Mn(VO)2(PO4)2·4H2O (I4/m, tetragonal); r²SCAN+U shifted to the HSE06 gap; lowest photon energy with direct absorption coefficient α_dir ≥ 1 μm⁻¹: 4.98 eV; calculated energy difference ΔE (absorption onset minus band gap): 1.20 eV; lowest photon energy with direct absorption coefficient α_dir ≥ 10 μm⁻¹: 5.27 eV; direct contribution to the absorption coefficient at 589 nm: 0.00 per μm; theoretical maximum power conversion efficiency of a 0.5 μm thick solar cell from direct absorption: 0.1 %
MoUCdO6 (P42nm, tetragonal); r²SCAN+U shifted to the HSE06 gap; refractive index at 589 nm (E ⊥ c): 2.97; nc(589 nm): 2.92
TiAlSi (Cmcm); r2SCAN meta-GGA; calculated bandgap: 0.00 eV
Hg4MgSc2Li (R-3m, rhombohedral); r2SCAN meta-GGA; mean net atomic charge of Li from Bader analysis: 0.86 e; mean net atomic charge of Sc from Bader analysis: 1.54 e; mean net atomic charge of Mg from Bader analysis: 1.55 e; mean net atomic charge of Hg from Bader analysis: -1.37 e